Task: estimate the PBEsol on rescaled r²SCAN geometries result for an Ar interstitial (Arᵢ) in cubic OsAl [#221] (Ar partial pressure 1 bar, compound phases not considered) (remark: not checked against measurements; the small cell strains the interstitial, raising its energy).
Answer: log10 of the argon solubility (atoms per host atom) at 100 °C -168.8, log10 of the argon solubility (atoms per host atom) at 400 °C -96.4 and log10 of the argon solubility (atoms per host atom) at 800 °C -62.8

Task: estimate the RPBE on rescaled r²SCAN geometries result for interstitial Ar in IrO2 [P42/mnm] (under 1 bar of Ar, if no compound forms) (remark: not checked against measurements).
Answer: log10 of the argon solubility (atoms per host atom) at 100 °C -134.5, log10 of the argon solubility (atoms per host atom) at 400 °C -77.8 and log10 of the argon solubility (atoms per host atom) at 800 °C -51.6